Simulation summary

According to DFT-HSE06, Ba2AlNbO6 (Fm-3m) (at 1.5 GPa) has a theoretical band gap of 4.48 eV.
According to HSE03, the lithium cadmium gallium sulfide LiCd<sub>2</sub>GaS<sub>4</sub> (#121) (under biaxial strain of +3% in the (001) plane) has a theoretical smallest direct gap of 2.783 eV, an energy relative to the unstrained cell of 5.856 meV/atom and a mean in-plane stress, positive in tension of 1.338 GPa.
At the DFT (LDA) level, the tantalum sulfide Ta<sub>3</sub>S<sub>2</sub> (#139) (remark: without LO-TO splitting) shows a top optical phonon of 307 cm⁻¹.
According to rigid-ion Morse (force field), CaMnSi<sub>2</sub>O<sub>6</sub> (#148) (-3% uniaxial deformation along [11-20], cell otherwise fixed) (remark: without LO-TO splitting) has a top optical phonon of 938 cm⁻¹.